Calculated properties

At the HSE06 on r2SCAN+rVV10 geometries level, rock salt ZnO with Mn on 8.33% of the cation sites (stress-free, one quasi-random Zn44Mn4O48 cell) (remark: not checked against measurements) shows a ΔE_v relative to wurtzite (anion alignment) of 0.29 eV and a conduction band edge position relative to the wurtzite conduction band edge, aligned at the anions of 0.27 eV.

At the HSE06 on r2SCAN+rVV10 geometries level, planar-constrained hexagonal h-BeO with 25% of the cations replaced by Zn (stress-free, one quasi-random Be36Zn12O48 cell) (remark: not checked against measurements) shows a ΔE_v relative to wurtzite (anion alignment) of 0.20 eV and a conduction band edge position relative to the wurtzite conduction band edge, aligned at the anions of -0.41 eV.

At the HSE06 on r2SCAN+rVV10 geometries level, layered hexagonal (held flat) AlN with Mg on 25% of the cation sites and Hf on 25% of the cation sites, with the dopants confined to every second basal plane (stress-free, Al24Mg12Hf12N48 cell) (remark: not checked against measurements) shows a ΔE_v relative to wurtzite (anion alignment) of -0.19 eV and a conduction band edge position relative to the wurtzite conduction band edge, aligned at the anions of 0.42 eV.